Simulation summary

- ligand-exchange pathway from RhCl(PF3)2 + SiH(CH3)3 to RhH(PF3)2 + SiCl(CH3)3 in the gas phase: ωB97M-V//ωB97X-D3(BJ) (remark: not checked against measurements; one step's saddle wasn't found in DFT) singlet TS enthalpy at 298 K with respect to the isolated reactants (step 2 of 2) -67.1 kJ mol⁻¹
- the gas-phase reaction Hf(CH3)2Cp2 + HOSiH2OSiH2OH → Hf(OSiH2OSiH2OH)(CH3)2Cp + CpH, path: direct proton transfer from the second OH; second reactant: a molecular model of a pair of neighbouring silanols; surface modeled: silica: ωB97M-V//ωB97X-D3(BJ) (remark: not checked against measurements; part of the path wasn't followed, so the barrier may be higher) singlet TS enthalpy at 298 K with respect to the isolated reactants (step 1 of 2) 46.1 kJ mol⁻¹
- the gas-phase silylation Pt(acac)2 + SiHCl3 → Pt(SiCl3)(acac) + Hacac, Hacac: acetylacetone (enol), acac: acetylacetonate: ωB97M-V//ωB97X-D3(BJ) (remark: not checked against measurements) singlet TS enthalpy at 298 K with respect to the isolated reactants (step 2 of 2) 41.4 kJ mol⁻¹
- the gas-phase ligand exchange RhCl(CO)2 + GeH4 → RhH(CO)2 + GeH3Cl: PW6B95-D3(BJ)//ωB97X-D3(BJ) (remark: not checked against measurements) singlet TS enthalpy at 298 K with respect to the isolated reactants (step 1 of 2) -68.4 kJ mol⁻¹
- oxygen atom transfer between Ir(CH2CHCH2)(CO)3 and N2O to give IrO(CH2CHCH2)(CO)3 and N2 in the gas phase: r²SCAN-D4//ωB97X-D3(BJ) (remark: the same calculation in ωB97M-V missed its lab check on activation energies; a far lower saddle may exist) singlet TS enthalpy at 298 K with respect to the isolated reactants (step 1 of 2) 174.9 kJ mol⁻¹
- gas-phase ligand exchange Rh(hfac)(CO)2 + BH3 → RhH(CO)2 + BH2OC(CF3)(CHC(CF3)(O)), hfac: hexafluoroacetylacetonate: ωB97M-V//ωB97X-D3(BJ) (remark: not checked against measurements; one step's saddle wasn't found in DFT) singlet TS enthalpy at 298 K with respect to the isolated reactants (step 2 of 2) -31.1 kJ mol⁻¹
- oxygen atom transfer between CuI and N2O to give CuOI and N2 in the gas phase: PBE0-D3(BJ)//ωB97X-D3(BJ) (remark: the same calculation in ωB97M-V missed its lab check on activation energies; a far lower saddle may exist) ΔHTS (T = 298 K, triplet, step 1/2, rel. to separated reactants) 166.9 kJ mol⁻¹
- gas-phase formation of W(NH2)3Cl3 and HCl from W(NH2)2Cl4 and NH3 by protonolysis: CCSD(T)//ωB97X-D3(BJ) (remark: the same calculation in ωB97M-V missed its lab check on activation energies; its basis overbinds saddles with such heavy atoms, so the barrier is probably too low) singlet TS enthalpy at 298 K with respect to the isolated reactants (step 1 of 2) 26.8 kJ mol⁻¹
- gas-phase oxygen transfer Ru(CH3)Cp(CO) + N2O → RuO(CH3)Cp(CO) + N2: PW6B95-D3(BJ)//ωB97X-D3(BJ) (remark: the same calculation in ωB97M-V missed its lab check on activation energies; one step's saddle wasn't found in DFT; a far lower saddle may exist) ΔHTS (T = 298 K, triplet, step 1/2, rel. to separated reactants) 129.6 kJ mol⁻¹
- gas-phase ligand exchange TiCpCl3 + AlH3 → TiHCl3 + AlH2Cp: ωB97M-V//ωB97X-D3(BJ) (remark: not checked against measurements; one step's saddle wasn't found in DFT) singlet TS enthalpy at 298 K with respect to the isolated reactants (step 1 of 2) 28.4 kJ mol⁻¹
- the gas-phase ligand exchange RhCl3 + Al(N(CH3)2)3 → Rh(N(CH3)2)Cl2 + Al(N(CH3)2)2Cl: PW6B95-D3(BJ)//ωB97X-D3(BJ) (remark: not checked against measurements; a ground state's spin is unsure; spin-contaminated) singlet TS enthalpy at 298 K with respect to the isolated reactants (step 2 of 2) -151.9 kJ mol⁻¹
- ligand-exchange pathway from TiI4 + Ga(CH3)3 to Ti(CH3)I3 + Ga(CH3)2I in the gas phase: ωB97M-V//ωB97X-D3(BJ) (remark: not checked against measurements) singlet TS enthalpy at 298 K with respect to the isolated reactants (step 1 of 2) 11.7 kJ mol⁻¹